rock-salt TaC [Fm-3m]
functional: optB88-vdW//rev-vdW-DF2
remark: not checked against measurements
ΔHf: -0.65 eV atom⁻¹
measured: formation enthalpy = -143.6 kJ/mol (298 K)

theta-CuAl2 [I4/mcm]
functional: optB88-vdW//rev-vdW-DF2
ΔHf: -0.17 eV atom⁻¹
measured: formation enthalpy = -40.2 kJ/mol (θ)

Pd15P2 [R-3]
functional: rev-vdW-DF2
remark: not checked against measurements; counts from a falsely ferromagnetic state of an element
ΔHf (from solid Pd and black phosphorus): -0.24 eV atom⁻¹

WCl4 [C2/m]
functional: RPBE//rev-vdW-DF2
remark: not checked against measurements; has imaginary modes
ΔHf: -0.74 eV atom⁻¹
measured: formation enthalpy = -443.5 kJ/mol